First-principles data

[r²SCAN+U] trigonal RbCr(SO4)2 (P-3): volume = 13.9 Å³ per atom